DFT results

r2SCAN run on TiPd₆Zn₅ (P2/m) finished: states at the Fermi level per eV per atom of its element (Ti 3d) = 1.46, states at the Fermi level per eV per atom of its element (Pd 4d) = 0.15, states at the Fermi level per eV per atom of its element (Zn 3d) = 0.006
r2SCAN run on V3Cr2Ga (P4/mmm) finished: states at the Fermi level per eV per atom of its element (V 3d) = 0.90, states at the Fermi level per eV per atom of its element (Cr 3d) = 0.39, states at the Fermi level per eV per atom of its element (Ga 4s) = 0.022, states at the Fermi level per eV per atom of its element (Ga 4p) = 0.12
r2SCAN run on GdCo₄B (P6/mmm) finished: states at the Fermi level per eV per atom of its element (Gd 5d) = 0.26, states at the Fermi level per eV per atom of its element (Gd 4f) = 0.025, states at the Fermi level per eV per atom of its element (Co 3d) = 0.63, states at the Fermi level per eV per atom of its element (B 2p) = 0.25
r2SCAN+rVV10 run on K₃CeNp₃S₈ (R3̄m) finished: states at the Fermi level per eV per atom of its element (Ce 5d) = 0.048, states at the Fermi level per eV per atom of its element (Ce 4f) = 4.77, states at the Fermi level per eV per atom of its element (Np 6d) = 0.057, states at the Fermi level per eV per atom of its element (Np 5f) = 0.85, states at the Fermi level per eV per atom of its element (S 3p) = 0.097
r2SCAN run on Li₂Ca₂Ta₃O₁₀ (I4/mmm) finished: states at the Fermi level per eV per atom of its element (Ca 3d) = 0.056, states at the Fermi level per eV per atom of its element (Ta 5d) = 0.68, states at the Fermi level per eV per atom of its element (O 2p) = 0.037
r2SCAN run on Ta₅W₆Mo (Immm) finished: states at the Fermi level per eV per atom of its element (Ta 5d) = 0.38, states at the Fermi level per eV per atom of its element (W 5d) = 0.51, states at the Fermi level per eV per atom of its element (Mo 4d) = 0.28
r2SCAN run on Sr₂Ir₃O₉ (I23) finished: states at the Fermi level per eV per atom of its element (Sr 4d) = 0.016, states at the Fermi level per eV per atom of its element (Ir 5d) = 0.31, states at the Fermi level per eV per atom of its element (O 2p) = 0.086
r2SCAN run on MgPd₃Au₂ (Cmmm) finished: states at the Fermi level per eV per atom of its element (Pd 4d) = 0.34, states at the Fermi level per eV per atom of its element (Au 5d) = 0.098